Computed values

N2 Ru1 Zr1 in P-6m2 was studied in DFT-PBE, where its density of states within about 0.2 eV of the Fermi energy equals 0.725 states/eV per atom and its ⟨v$_F$⟩ equals 2.658 10⁵ m/s.

Within DFT-PBEsol, NiAs-type MoN in P6$_3$/mmc (+0.75% uniaxial strain along [1-100]) is found to have a calculated band gap E$_g$ of 0.00 eV. In the lab, unstrained MoN (phase not stated) shows a band gap of 0 eV (a metal, no gap).

Within PBE0@PBE, ZnAl$_2$O$_4$ spinel is found to have a calculated minimum direct energy gap of 6.947 eV.

Within PET-OMAD-S (machine-learned potential), Ge3 Si3 Ta1 W2 in Cm is found to have a bulk modulus B$_0$ of 186 GPa.